Simulation summary

| Compound | Symmetry | Functional | Remark | Heat of formation [eV atom⁻¹] |
|---|---|---|---|---|
| Co₂Ni₄In₂BC | I4/mmm, No. 139 | SevenNet-l3i5 (machine-learned potential) | - | -0.13 |
| Ga₂BiSbSe₈ | Cmmm, No. 65 | MACE-MPA-0 (machine-learned potential) | - | -0.07 |
| W₅Cr | P4/mmm, No. 123 | PET-OMat-S (machine-learned potential) | - | 0.04 |
| KRb₂Cu₃P₂ | R3̄m, No. 166 | PET-OMAD-S (machine-learned potential) | - | -0.26 |
| Ga₃AlN₂Sb₂ | Cm, No. 8 | PET-OMAD-S (machine-learned potential) | - | -0.25 |
| Ta₂NbRh | P4/mmm, No. 123 | r2SCAN-L | - | -0.26 |
| Cd2HgZnS4 | Pmm2 | OFR2 | - | -0.63 |
| TaVFe₄Ga₂ | I4/mmm, No. 139 | MACE-MPA-0 (machine-learned potential) | - | -0.17 |
| IrRh₇ | Fm3̄m, No. 225 | optB86b-vdW | - | -0.01 |
| Ti2Ru4AgAl3 | P4mm | GGA-PBEsol | - | -0.61 |
| Zr₂SnPtTe₈ | P3m1, No. 156 | LDA | doubtful: it includes the strain energy of another functional's geometry | -0.55 |
| Ti₂InGa | P4/mmm, No. 123 | WC | - | -0.36 |
| TiPd₇ | I4/mmm, No. 139 | PET-OMAD-S (machine-learned potential) | - | -0.39 |
| NiSiP | F4̄3m, No. 216 | HSE06 | doubtful: it includes the strain energy of another functional's geometry | -0.13 |
| NiPdZn₅ | P4/mmm, No. 123 | MACE-MPA-0 (machine-learned potential) | doubtful: it relaxed to a cell whose proportions differ from the given one's by over 8% | -0.20 |
| MgSn2 | R32 | r²SCAN | - | 0.08 |
| Ca₄AuCu | I422, No. 97 | LDA | doubtful: it includes the strain energy of another functional's geometry | -0.30 |
| ZrPtSe₃Te | P3m1, No. 156 | HSE06 | doubtful: it includes the strain energy of another functional's geometry | -1.00 |
| Mg₂Zn₄Se₃Te₃ | P3m1, No. 156 | GGA-PBEsol | - | -0.66 |
| GaAlAsBi | P3m1, No. 156 | GGA-PBEsol | - | -0.08 |
| CaGa₂SiP₄ | I4̄2m, No. 121 | SevenNet-0 (machine-learned potential) | - | -0.46 |
| GaAl₃N₂Sb₂ | Cmm2, No. 35 | r2SCAN+D3(BJ)+SOC | - | -0.39 |
| Au2HgTe2 | Pmmn | AM05 | doubtful: it includes the strain energy of another functional's geometry | 0.00 |
| TaNiCu2 | P4mm | RPA@r2SCAN | - | 0.01 |
| Ba3Sn2O7 | Cmmm | r2SCAN+rVV10 | - | -2.56 |
| GaAl₃N₃As | Amm2, No. 38 | r²SCAN | - | -0.85 |
| Mo3Ru2Cu | P4/mmm | PET-MAD-S 1.6 (machine-learned potential) | - | 0.16 |
| HfSn₃S₈ | P2, No. 3 | PET-OMAD-S (machine-learned potential) | - | -0.57 |
| BaCdB2O5 | C2 | GGA-PBEsol | - | -2.35 |
| MgHg₂Zn₂Te₅ | Imm2, No. 44 | LDA | - | -0.37 |
| BeCdPb₂P₄ | I4̄, No. 82 | PBEsol+D3 | doubtful: it includes the strain energy of another functional's geometry | 0.03 |
| NbVAl | Imma, No. 74 | HSE06 | doubtful: it includes the strain energy of another functional's geometry | -0.27 |